Calculated properties

* O vacancy with added H near the amorphous Al2O3/amorphous SiO2 interface, 0.6 angstroms inside the Al2O3 (amorphous) from interface 1: TASK (remark: one site in one model; a metastable level in HSE06; the passivant doesn't stay bonded at the defect; includes a wider rearrangement of the stack; an unsure charge correction; its depth differs with its charge; the same calculation in HSE06 missed its lab check) transition level above valence band of amorphous Al2O3 (+3/+2) 3.47 eV
* missing O atom near the interface of amorphous Al2O3 with amorphous InGaZnO4, 3.2 Å from interface 1 in a-Al2O3, coordinated by 4 Al: HSE06 (remark: one site in one model; one charge is only metastable; the defect moves or rebonds away from this site; a lower structure may be missing; this method missed its lab check) transition level above valence band of amorphous Al2O3 (+2/0) 3.58 eV, transition level below conduction band of amorphous Al2O3 (+2/0) 1.86 eV
* an N vacancy near the interface of Al2O3 on Al0.25Ga0.75N(0001), 1.5 Å into the Al0.25Ga0.75N from interface 1, the Ga face, (0001), of Al0.25Ga0.75N against Al2O3, at a site bonded to 1 Al + 3 Ga: HSE06 (remark: one site in one model; a metastable level; the defect moves or rebonds away from this site; not converged with the cell's size; this method missed its lab check) transition level above valence band of amorphous Al2O3 (+2/+1) 1.79 eV, transition level below conduction band of amorphous Al2O3 (+2/+1) 3.65 eV
* Ga vacancy near the interface of Al2O3 on GaN(0001), d = 6.1 Å from interface 1 into GaN, (0001) Ga-face of GaN abutting Al2O3, NN: 4 N: HSE06 (remark: one site in one model; the defect moves or rebonds away from this site; not converged with the cell's size; this method missed its lab check) transition level above valence band of amorphous Al2O3 (+3/+2) 1.37 eV, transition level below conduction band of amorphous Al2O3 (+3/+2) 4.07 eV, transition level above valence band of GaN (+2/0) 1.02 eV, transition level below conduction band of GaN (+2/0) 2.19 eV, transition level above valence band of amorphous Al2O3 (+2/0) 1.39 eV, transition level below conduction band of amorphous Al2O3 (+2/0) 4.04 eV
* Ge_2O≡Ge dangling bond near the Ge(001)/Al2O3 interface, distance from interface 2 0.2 Å, within Ge, underside (001) face adjoining Al2O3: HSE06 (remark: one site in one model; a metastable level; this method failed its lab check on Si and SiC) transition level above valence band of amorphous Al2O3 (0/-1) 2.41 eV, transition level below conduction band of amorphous Al2O3 (0/-1) 3.03 eV